## F⁻-mediated aqueous cleavage, with NH4⁺, of the Si-Si bond of Si(OH)F-Si on a cage edge, in a ten-atom silicon cluster model capped with H mimicking a (100) face, 3 additional explicit water molecules, 1 M preassociated etchant, associative pathway
LC-ωPBE-D3(BJ)/SMD//B3LYP-D4 results
remark: this method missed its lab check
Gibbs free energy barrier at 25 °C (largest rise from the reactants or any preceding minimum): 50.8 kJ mol⁻¹
log10 of the Eyring rate constant per bond (s⁻¹) at 25 °C and 1 M preassociated etchant: 3.9

## H3PO4-assisted hydrolysis of the Si–O bond in the SiO2 cluster model SiF3-OSi(OSiH3)3 in aqueous solution, explicit solvation by 3 further H2O, 1 mol dm⁻³ etchant, associative mechanism as an alternative to the lowest route found
LC-ωPBE-D3(BJ)/SMD//B3LYP-D4 results
remark: this method missed its lab check; rough, as a constrained structure stands in for a saddle
Gibbs free energy barrier at 25 °C (largest rise from the reactants or any preceding minimum): 45.8 kJ mol⁻¹

## aqueous-phase hydrolysis of the Al-P linkage by water in the Al(OH)2(H2O)-PH2 cluster representing AlP, hydrolysis in pure water, 3 additional explicit water molecules
r2SCAN-D4/SMD//B3LYP-D4 results
remark: this method missed its lab check; the metal has fewer neighbors than in many solids, so may react far more easily than its film; the metal may hold too few waters; ωB97M-V's barriers on metals are below measured ones
Gibbs free energy barrier at 25 °C (largest rise from the reactants or any preceding minimum): 47.2 kJ mol⁻¹
per-bond log10 TST rate (rate in s⁻¹) in water alone at T = 25 °C: 4.5

## oxidation of the Si–Ge bond in the SiGe cluster model SiH2(GeH3)-GeH3 by HOCl in aqueous solution, 3 extra explicit H2O, [etchant] = 1 M, multistep oxidation, not the lowest path found
PBE0-D3(BJ)/SMD//B3LYP-D4 results
remark: this method missed its lab check; only the oxidant's O transfer was searched, and its Cl transfer may be much faster; ωB97M-V's barriers for Ge and SiGe are far above those from measured etch rates
Gibbs free energy barrier at 25 °C (largest rise from the reactants or any preceding minimum): 95.9 kJ mol⁻¹

## the aqueous cleavage of the Si-Ge bond of Si(SiH3)2(OH)-GeH3 (a cluster model of SiGe) by OH⁻, 3 further explicit waters, etchant at 1 mol/L, associative path
ωB97M-V/SMD//B3LYP-D4 results
remark: this method missed its lab check; ωB97M-V's barriers for Ge and SiGe are far above those from measured etch rates
Gibbs free energy barrier at 25 °C (largest rise from the reactants or any preceding minimum): 48.5 kJ mol⁻¹
log10 of the per-bond transition state theory rate in s⁻¹ at 25 °C in 1 M etchant: 4.3
common logarithm of the per-bond second-order rate constant k2 in L mol⁻¹ s⁻¹ (Eyring theory, 25 °C, infinite dilution): 7.3

## aqueous reaction of H2O2 with GeH2(GeH3)-GeH3 (a model cluster for germanium) that oxidizes the Ge–Ge bond, one-step oxidation, [etchant] = 1 M, 4 extra explicit H2O
ωB97M-V/C-PCM//B3LYP-D4 results
remark: this method missed its lab check; ωB97M-V's barriers for Ge and SiGe are far above those from measured etch rates
Gibbs free energy barrier at 25 °C (largest rise from the reactants or any preceding minimum): 168.3 kJ mol⁻¹
log10 of the per-bond transition state theory rate in s⁻¹ at 25 °C in 1 M etchant: -16.7

## H3PO4-induced Si–O scission of Si(OH)3-OSi(NH2)3 (SiON cluster model) in water, 3 additional explicit water molecules, 1 M etchant, associative mechanism
PBE0-D3(BJ)/SMD//B3LYP-D4 results
remark: this method missed its lab check
Gibbs free energy barrier at 25 °C (largest rise from the reactants or any preceding minimum): 70.2 kJ mol⁻¹
log10 of the per-bond transition state theory rate in s⁻¹ at 25 °C in 1 M etchant: 0.5

## breaking of the Ge-Si bond in a cluster model of SiGe, Ge(SiH3)(OH)F-SiH3, on reaction with HF2⁻ in the aqueous phase, 3 additional explicit water molecules, 1 M etchant, associative mechanism
ωB97M-V/SMD//B3LYP-D4 results
remark: this method missed its lab check; ωB97M-V's barriers for Ge and SiGe are far above those from measured etch rates
Gibbs free energy barrier at 25 °C (largest rise from the reactants or any preceding minimum): 143.4 kJ mol⁻¹
log10 of the per-bond transition state theory rate in s⁻¹ at 25 °C in 1 M etchant: -12.3
common logarithm of the per-bond second-order rate constant k2 in L mol⁻¹ s⁻¹ (Eyring theory, 25 °C, infinite dilution): -12.3

## aqueous-phase hydrolysis of the Si-O linkage by water in the Si(OSiH3)(OH)2-OSiH3 cluster representing SiO2, no extra explicit H2O, [etchant] = 1 M, alternative associative pathway, not the lowest found
PBE0-D3(BJ)/SMD//B3LYP-D4 results
remark: this method missed its lab check
Gibbs free energy barrier at 25 °C (largest rise from the reactants or any preceding minimum): 142.2 kJ mol⁻¹

## Si-H bond scission in Si(OH)3-H by HF2⁻ with NH4⁺ in water, 3 additional explicit water molecules, 1 M preassociated etchant, associative pathway
LC-ωPBE-D3(BJ)/SMD//B3LYP-D4 results
remark: this method missed its lab check
Gibbs free energy barrier at 25 °C (largest rise from the reactants or any preceding minimum): 67.7 kJ mol⁻¹
log10 of the Eyring rate constant per bond (s⁻¹) at 25 °C and 1 M preassociated etchant: 0.9

## the aqueous cleavage of the Si-Si bond of SiF3-SiH2PH2 (a cluster model of phosphorus-doped silicon) by OH⁻, 3 further explicit waters, etchant at 1 mol/L, an alternative to the lowest path found, associative path
r2SCAN-D4/SMD//B3LYP-D4 results
remark: this method missed its lab check; rough, as a constrained structure stands in for a saddle
Gibbs free energy barrier at 25 °C (largest rise from the reactants or any preceding minimum): 64.9 kJ mol⁻¹

## breaking of the In-N bond in a cluster model of InN, In(OH)2(H2O)-NHIn(OH)2(H2O), on reaction with OH⁻ in the aqueous phase, 3 additional explicit water molecules, 1 M etchant, hydrolysis
ωB97M-V/C-PCM//B3LYP-D4 results
remark: this method missed its lab check; the metal has fewer neighbors than in many solids, so may react far more easily than its film; the metal may hold too few waters; ωB97M-V's barriers on metals are below measured ones; forms with a further bridge, which can be much lower, were left out
Gibbs free energy barrier at 25 °C (largest rise from the reactants or any preceding minimum): 57.8 kJ mol⁻¹
log10 of the per-bond transition state theory rate in s⁻¹ at 25 °C in 1 M etchant: 2.7

## Si–O bond-breaking reaction between H2O and the organosilicate low-k model compound Si(CH3)2(OH)-OH in the aqueous phase, associative reaction in pure water with 3 more waters included explicitly
ωB97M-V/C-PCM//B3LYP-D4 results
remark: this method missed its lab check
Gibbs free energy barrier at 25 °C (largest rise from the reactants or any preceding minimum): 141.1 kJ mol⁻¹
per-bond log10 TST rate (rate in s⁻¹) in water alone at T = 25 °C: -11.9

## aqueous-phase scission of the silicon–nitrogen bond in SiF3-N(CH3)SiH3 (a molecular model for SiCN) by H3PO4, explicit solvation by 3 further H2O, 1 mol dm⁻³ etchant, associative mechanism as an alternative to the lowest route found
ωB97M-V/SMD//B3LYP-D4 results
remark: this method missed its lab check; rough, as a constrained structure stands in for a saddle; ωB97M-V's Si-N barriers are far below those from measured etch rates
Gibbs free energy barrier at 25 °C (largest rise from the reactants or any preceding minimum): 50.0 kJ mol⁻¹

## aqueous HO2⁻ etch step that breaks the Si-O bond of the SiO2 model cluster SiF3-OSi(OH)3 but not the etchant's O-O bond, explicit solvation by 3 further H2O, 1 mol dm⁻³ etchant, associative mechanism as an alternative to the lowest route found
ωB97M-V/SMD//B3LYP-D4 results
remark: this method missed its lab check; the vibrations don't confirm a saddle
Gibbs free energy barrier at 25 °C (largest rise from the reactants or any preceding minimum): 45.5 kJ mol⁻¹

## aqueous oxidation of the Si-Si bond of Si(OH)3-SiH2BH3⁻ (a cluster model of boron-doped silicon) by H2O2, one-step oxidation, [etchant] = 1 M, 3 extra explicit H2O
LC-ωPBE-D3(BJ)/SMD//B3LYP-D4 results
remark: this method missed its lab check
Gibbs free energy barrier at 25 °C (largest rise from the reactants or any preceding minimum): 142.0 kJ mol⁻¹
log10 of the per-bond transition state theory rate in s⁻¹ at 25 °C in 1 M etchant: -12.1

## aqueous-phase scission of the zirconium–oxygen bond in Zr(OH)3-OZr(OH)3 (a molecular model for ZrO2) by HF, 1 extra explicit water, etchant concentration 1 mol dm⁻³, route on which the metal binds the new group first
ωB97M-V/SMD//B3LYP-D4 results
remark: this method missed its lab check; rough, as its top isn't a saddle; the metal has fewer neighbors than in many solids, so may react far more easily than its film; the metal may hold too few waters; ωB97M-V's barriers on metals are below measured ones; forms with a further bridge, which can be much lower, were left out
Gibbs free energy barrier at 25 °C (largest rise from the reactants or any preceding minimum): 56.5 kJ mol⁻¹
log10 of the per-bond transition state theory rate in s⁻¹ at 25 °C in 1 M etchant: 2.9

## the aqueous cleavage of the Si-H bond of Si(SiH3)3-H (a cluster model of silicon) by HF2⁻, 6 further explicit waters, etchant at 1 mol/L, associative path
LC-ωPBE-D3(BJ)/SMD//B3LYP-D4 results
remark: this method missed its lab check
Gibbs free energy barrier at 25 °C (largest rise from the reactants or any preceding minimum): 100.9 kJ mol⁻¹
log10 of the per-bond transition state theory rate in s⁻¹ at 25 °C in 1 M etchant: -4.9

## aqueous cleavage of the Si-Si bond of SiH(OSiH3)2-SiH3 (a cluster model of silicon's native oxide) by water (helped by NH3), 3 additional explicit water molecules, 1 M etchant, associative mechanism
PBE0-D3(BJ)/SMD//B3LYP-D4 results
remark: this method missed its lab check
Gibbs free energy barrier at 25 °C (largest rise from the reactants or any preceding minimum): 50.4 kJ mol⁻¹
log10 of the per-bond transition state theory rate in s⁻¹ at 25 °C in 1 M etchant: 4.0

## aqueous wet-etch step in which HF breaks the Si-Br bond of Si(SiH3)3-Br (a cluster model for silicon previously etched with a halogen), with 1 more explicit water and 1 M etchant, adduct-forming associative path
r2SCAN-D4/SMD//B3LYP-D4 results
remark: this method missed its lab check
Gibbs free energy barrier at 25 °C (largest rise from the reactants or any preceding minimum): 36.1 kJ mol⁻¹
log10 of the per-bond transition state theory rate in s⁻¹ at 25 °C in 1 M etchant: 6.5

## Ge–Ge bond rupture on H₂O attack in aqueous medium (germanium represented by the cluster Ge(GeH3)(OH)F–GeH3), +3 explicit H2O, pure H2O, direct, no adduct, not the lowest path found
r2SCAN-D4/SMD//B3LYP-D4 results
remark: this method missed its lab check; ωB97M-V's barriers for Ge and SiGe are far above those from measured etch rates
Gibbs free energy barrier at 25 °C (largest rise from the reactants or any preceding minimum): 134.7 kJ mol⁻¹

## Si–Si bond scission by HF2⁻ in water for the silicon model cluster SiH(SiH3)2–SiH3, with 1 more explicit water and 1 M etchant, adduct-forming associative path
ωB97M-V/C-PCM//B3LYP-D4 results
remark: this method missed its lab check; rough, as its top isn't a saddle; with so few waters the barrier may be far off
Gibbs free energy barrier at 25 °C (largest rise from the reactants or any preceding minimum): 114.3 kJ mol⁻¹
log10 of the per-bond transition state theory rate in s⁻¹ at 25 °C in 1 M etchant: -7.2

## aqueous cleavage of the Si-P bond of Si(OH)3-PH2 (a cluster model of phosphorus-doped silicon) by F⁻, 3 additional explicit water molecules, 1 M etchant, associative mechanism
ωB97M-V/C-PCM//B3LYP-D4 results
remark: this method missed its lab check
Gibbs free energy barrier at 25 °C (largest rise from the reactants or any preceding minimum): 35.1 kJ mol⁻¹
log10 of the per-bond transition state theory rate in s⁻¹ at 25 °C in 1 M etchant: 6.6

## oxidation of the Ge–Si bond in SiGe (modeled by the cluster GeH(SiH3)(OH)-SiH3) by H2O2 combined with HF in aqueous solution, 3 extra explicit H2O, preassociated etchant at 1 mol/L, multistep oxidation
r2SCAN-D4/SMD//B3LYP-D4 results
remark: this method missed its lab check; ωB97M-V's barriers for Ge and SiGe are far above those from measured etch rates
Gibbs free energy barrier at 25 °C (largest rise from the reactants or any preceding minimum): 60.2 kJ mol⁻¹
log10 of the Eyring rate constant per bond (s⁻¹) at 25 °C and 1 M preassociated etchant: 2.2

## aqueous Hf-O scission with the HF/H3O⁺ pair as the etchant (Hf(OH)3-OHf(OH)3 cluster for HfO2), 3 additional explicit water molecules, 1 M preassociated etchant, incoming ligand binds to the metal first
ωB97M-V/SMD//B3LYP-D4 results
remark: this method missed its lab check; the metal has fewer neighbors than in many solids, so may react far more easily than its film; the metal may hold too few waters; ωB97M-V's barriers on metals are below measured ones; forms with a further bridge, which can be much lower, were left out
Gibbs free energy barrier at 25 °C (largest rise from the reactants or any preceding minimum): 51.6 kJ mol⁻¹
log10 of the Eyring rate constant per bond (s⁻¹) at 25 °C and 1 M preassociated etchant: 3.8

## aqueous H3PO4 cleavage of the Si-O bond of Si(CH3)2-O in the ring cluster Si(CH3)2O(SiH2O)2 (model of a low-k organosilicate dielectric), direct mechanism with no adduct intermediate, 3 additional explicit waters, etchant concentration 1 mol/L
r2SCAN-D4/SMD//B3LYP-D4 results
remark: this method missed its lab check
Gibbs free energy barrier at 25 °C (largest rise from the reactants or any preceding minimum): 93.2 kJ mol⁻¹
log10 of the per-bond transition state theory rate in s⁻¹ at 25 °C in 1 M etchant: -3.5

## aqueous Ge-Si scission with the HF/H3O⁺ pair as the etchant (GeH2(SiH3)-SiH3 cluster for SiGe), +3 explicit H2O, [etchant] = 1 mol/L, preassociated, dissociative
LC-ωPBE-D3(BJ)/SMD//B3LYP-D4 results
remark: this method missed its lab check; ωB97M-V's barriers for Ge and SiGe are far above those from measured etch rates
Gibbs free energy barrier at 25 °C (largest rise from the reactants or any preceding minimum): 190.8 kJ mol⁻¹
log10 of the Eyring rate constant per bond (s⁻¹) at 25 °C and 1 M preassociated etchant: -20.6

## aqueous oxidation of the Si-H bond of Si-H on the dimer of a nine-atom cage cut from Si(100) and capped with H (a cluster model of silicon) by H2SO5, 3 additional explicit water molecules, 1 M preassociated etchant, single-step oxidation
ωB97M-V/SMD//B3LYP-D4 results
remark: this method missed its lab check; B3LYP-D4 and ωB97M-V disagree, so the saddle may be misplaced; probably too high, as this functional overestimates saddles with a long O-O bond
Gibbs free energy barrier at 25 °C (largest rise from the reactants or any preceding minimum): 138.3 kJ mol⁻¹
log10 of the Eyring rate constant per bond (s⁻¹) at 25 °C and 1 M preassociated etchant: -11.4

## NH3-assisted hydrolysis of the Si–N bond in the silicon nitride cluster model Si(NH2)2(OH)-N(SiH3)2 in aqueous solution, explicit solvation by 3 further H2O, 1 mol dm⁻³ etchant, associative mechanism as an alternative to the lowest route found
PBE0-D3(BJ)/SMD//B3LYP-D4 results
remark: this method missed its lab check; ωB97M-V's Si-N barriers are far below those from measured etch rates
Gibbs free energy barrier at 25 °C (largest rise from the reactants or any preceding minimum): 84.2 kJ mol⁻¹

## oxidation of the Si–Ge bond in the SiGe cluster model SiH2(GeH3)-GeH3 by H2O2 in aqueous solution, 1 further explicit water, etchant at 1 mol/L, an alternative to the lowest path found, multistep oxidation
LC-ωPBE-D3(BJ)/SMD//B3LYP-D4 results
remark: this method missed its lab check; ωB97M-V's barriers for Ge and SiGe are far above those from measured etch rates
Gibbs free energy barrier at 25 °C (largest rise from the reactants or any preceding minimum): 153.8 kJ mol⁻¹

## the aqueous cleavage of the B-O bond of B(OH)2-OSi(OH)3 (a cluster model of borosilicate glass) by water, 1 further explicit water, in pure water, associative path
r2SCAN-D4/SMD//B3LYP-D4 results
remark: this method missed its lab check
Gibbs free energy barrier at 25 °C (largest rise from the reactants or any preceding minimum): 70.7 kJ mol⁻¹
per-bond log10 TST rate (rate in s⁻¹) in water alone at T = 25 °C: 0.4

## reaction of OH⁻ with SiF3-CH2NH2 in water that breaks the Si-C bond (cluster model of an as-made or post-plasma low-k film), explicit solvation by 3 further H2O, 1 mol dm⁻³ etchant, associative mechanism as an alternative to the lowest route found
r2SCAN-D4/SMD//B3LYP-D4 results
remark: this method missed its lab check
Gibbs free energy barrier at 25 °C (largest rise from the reactants or any preceding minimum): 123.4 kJ mol⁻¹